With DFT-r2SCAN, we obtain for tetragonal TiSnO4 (titanium tin oxide) [P-421m] a total magnetic moment per atom of 0.00 Bohr magnetons per atom.
With DFT-r2SCAN, we obtain for monoclinic MnCoSi2 (manganese cobalt silicide) [P21] a total magnetic moment per atom of 0.51 Bohr magnetons per atom.
With DFT-r2SCAN, we obtain for orthorhombic Zr-In-Sn compound ZrInSn [Cmcm] a total magnetic moment per atom of 0.00 Bohr magnetons per atom.
With DFT-r2SCAN, we obtain for Ti3Ir3Al2 [P4/mmm] a total magnetic moment per atom of 0.00 Bohr magnetons per atom.
Calculations on BaSiTeO6 [P312] with r2SCAN+rVV10 yield a total magnetic moment per atom of 0.00 Bohr magnetons per atom.
With r2SCAN+U, we obtain for TbCu(SO4)(OH)3 [Pnma] (remark: 4f moments left out; the magnetic order is undecided) a total magnetic moment per atom of 0.08 Bohr magnetons per atom.
Calculations on Nb2TcOs [Fm-3m] with revTPSS yield a total magnetic moment per atom of 0.00 Bohr magnetons per atom.
Calculations on triclinic Cu2V6O15 (copper vanadium oxide) [P-1] with DFT-r2SCAN (remark: the magnetic order is undecided) yield a total magnetic moment per atom of 0.03 Bohr magnetons per atom.
With optB86b-vdW, we obtain for tetragonal Cu2MgSnTe4 (copper magnesium tin telluride) [I-42m] a total magnetic moment per atom of 0.00 Bohr magnetons per atom.
With HSE06+D3, we obtain for orthorhombic AgCuS (silver copper sulfide) [Pnma] a total magnetic moment per atom of 0.00 Bohr magnetons per atom.
With r2SCAN+rVV10, we obtain for monoclinic CeHfF7 (cerium hafnium fluoride) [P21] (remark: the magnetic order is undecided) a total magnetic moment per atom of 0.11 Bohr magnetons per atom.
With r2SCAN+rVV10, we obtain for monoclinic Cd2Zn2Te3Se [C2] a total magnetic moment per atom of 0.00 Bohr magnetons per atom.
Calculations on MgMn8Si10O30 [P1] with DFT-r2SCAN (remark: the magnetic order is undecided) yield a total magnetic moment per atom of 0.37 Bohr magnetons per atom.
Calculations on cubic ZnCr2O4 (zinc chromium oxide) [Fd-3m] with DFT-r2SCAN yield a total magnetic moment per atom of 0.00 Bohr magnetons per atom.
With DFT-r2SCAN, we obtain for orthorhombic V3GeN [Cmcm] a total magnetic moment per atom of 0.00 Bohr magnetons per atom.
With DFT-r2SCAN, we obtain for NdMgNi4H7 [F-43m] (remark: 4f moments left out; the magnetic order is undecided) a total magnetic moment per atom of 0.08 Bohr magnetons per atom.